According to PBEsol, C substituting for N in NaBa3N (P63/mmc) (1 in 6) has an energy of substitution of 2.83 eV.
According to rev-vdW-DF2, a sheet of monoclinic GeAs (C2/m) (2 layers) has a hole effective mass mh* harmonically averaged over directions of 0.485 m_e.
According to PBE, a trigonal Ga2AlP2As(11-20) slab (P3m1, No. 156) (4.0 Å film) has an EA of 3.67 eV.
At the PBEsol level, Hg replacing Al (next to 2 Ag, 6 Al and 4 Ta) in tetragonal Ta2AgAl5 (P4/mmm, No. 123) (1 in 20) shows an energy of substitution of 1.16 eV.
According to PBE, orthorhombic Li4CuAgAu2O4 (Fmm2, No. 42) (remark: doubtful: it includes the strain energy of another functional's geometry) has an alloy formation enthalpy from the Fmmm parent compounds Li2AgAuO2 and Li2CuAuO2 of 7.642 meV atom⁻¹.
According to Stillinger-Weber (force field), rhombohedral ordered Hg0.5Zn0.5Se0.5Te0.5 (R3m, No. 160) has a lowest zone-center optical phonon frequency (negative if imaginary) of 57.67 1/cm.
At the PBEsol level, a thin film exposing the (110) face of GaP (about 12 Å thick, with Sb for the outermost P) shows an ionization potential of 4.16 eV.
At the PBE+D3(BJ) level, the (10-10) surface of Ge3Sn (P-3m1) (14.4 Å film, hydrogen-capped) shows an EA of 4.12 eV.
In the lab, CuInS0.5Se1.5 (alloy, I-42d) shows a band gap of 1.0 eV (film, spray pyrolysis). According to HSE06, monoclinic ordered CuInS0.5Se1.5 (C2, No. 5) has a computed band gap of 0.79 eV.
According to LDA, Ga3AlP4 (Pmm2) has a computed largest energy gap near the Fermi level of 1.487 eV and a computed occupied-unoccupied gap of 1.487 eV.
At the PBEsol level, the (001) surface of MnRuP2 (P21/m) (6.0 Å film) (remark: doubtful) shows a computed band gap of 0.00 eV.
According to PBE, Cd substituting for Ag in Heusler LiAg2Sn (Fm-3m) (6.25% Cd) (remark: doubtful: the k-mesh, or the interpolation on it, may be too coarse) has a density of states N(E) averaged over approximately EF ± 0.4 eV of 0.251 states/eV per atom.
According to mBJ, calcite-type GaBO3 (R-3c, No. 167) has a computed largest energy gap near the Fermi level of 6.354 eV and a computed occupied-unoccupied gap of 6.354 eV.
At the LDA level, a tetragonal ZrTi2N3(110) slab (I4/mmm, No. 139) (6.5 Å film) shows a computed band gap of 0.00 eV.
At the r²SCAN+D3(BJ) level, HfPtS4 (C2/m) shows a lattice parameter along the a axis of 12.84 Å, a unit-cell parameter b of 3.578 Å and a c lattice constant of 5.944 Å.
According to PBE+D3(BJ), a sheet of SnSeTe (P3m1) (2 layers) (remark: doubtful) has a vacuum work function of 4.93 eV.
According to r²SCAN+D3(BJ)-ATM, an orthorhombic Ga2AlSb3(110) slab (C222_1, No. 20) (5.8 Å film) (remark: doubtful: it includes the strain energy of another functional's geometry) has a surface energy of 0.90 J m⁻².
According to r²SCANh, a rhombohedral HgSnCO(11-20) slab (R3m, No. 160) (14.5 Å film) has a computed Eg^dir of 0.818 eV.
At the PBE level, a neutral Mn vacancy in orthorhombic MnVO4 (Pmn2_1, No. 31) (24-atom cell) shows a mean outward relaxation of the nearest neighbours around the defect of 0.131 Å and a max. displacement of host atoms of 0.360 Å.
According to PBEsol, Fe3Co (Cmmm) has a density of states N(E) averaged over approximately EF ± 0.2 eV of 0.751 states/eV per atom, an average electron speed at the Fermi level of 3.489 10⁵ m/s, an electron spin polarization in an energy window around EF of -11.32 % and a largest local spin magnetic moment μ_spin of 2.541 μB.
At the r2SCAN level, monoclinic In2Ga4P3As3 (Cm, No. 8) shows a hole effective mass mh* harmonically averaged over directions of 0.179 m_e and an alloy formation enthalpy from the P3m1 parent compounds In2PAs and Ga2PAs of 6.975 meV atom⁻¹.
At the MACE-MPA-0+D3(BJ) (machine-learned potential) level, a neutral S vacancy (next to 4 Cd) in Cd3Hg3S2Se4 (P3m1) (36-atom cell, from the pure elements) shows a formation energy E_f of 2.76 eV.
When bulk AlCu (C2/m) is measured, the band gap is 0 eV (metallic, no gap). According to revPBE, a η2-AlCu(100) slab (15.9 Å film) has a computed band gap of 0.00 eV.
At the PBE level, a neutral S-on-Ge antisite in CuInGeS4 (I-4) (35-atom cell) shows a mean outward relaxation of the nearest neighbours around the defect of 0.111 Å and a max. displacement of host atoms of 0.375 Å.
According to optB88-vdW, neutral F in an interstitial position in orthorhombic NbMoS4 (Pmma, No. 51) (24-atom cell) has a density of states N(E) averaged over approximately EF ± 0.4 eV of 0.534 states/eV per atom.
At the PBEsol level, an orthorhombic WRuP2(010) slab (Pmn2_1, No. 31) (11.6 Å film) shows a vacuum work function of 4.85 eV.
According to r²SCAN+D3(BJ), a 2D sheet of monoclinic ZrSnS4 (P2/m, No. 10) (2 layers) has a computed band gap of 0.58 eV.
According to PBE, a trigonal ZrNbCN(11-20) slab (P3m1, No. 156) (6.2 Å film) has a density of states N(E) averaged over approximately EF ± 0.2 eV of 0.523 states/eV per atom.
In the lab, Ta (Im-3m) shows a mean surface energy of 2.5 J/m² (solid-vapor, at the melting point). At the PBE level, a bcc Ta(110) slab (9.3 Å film) (remark: doubtful: it includes the strain energy of another functional's geometry) shows a surface energy of 2.34 J m⁻².
According to LDA, a L12 Ni3Pd(111) slab (Pm-3m, No. 221) (8.4 Å film) (remark: doubtful: it includes the strain energy of another functional's geometry) has a surface energy of 2.20 J m⁻².
According to r²SCAN+SOC, a tetragonal ordered Hf0.5Zr0.5C(110) slab (P4/mmm, No. 123) (9.4 Å film) has a computed band gap of 0.00 eV.
At the rev-vdW-DF2 level, an orthorhombic ordered PtGe0.5Si0.5(100) slab (Pmma, No. 51) (7.4 Å film) shows a density of states N(E) averaged over approximately EF ± 0.2 eV of 0.264 states/eV per atom.